DFT results

crystal, space group, theory, result
BaPd(PO4)2, R-3, r2SCAN meta-GGA, electron mass (in the ab plane) 6.9 m_e; electron mass (along c) 10 m_e
C12H16N2O3, P-1, r2SCAN+rVV10, electron mass (at 7° from a) 1.1 m_e; electron mass (at 17° from the normal to the ac plane) 5.1 m_e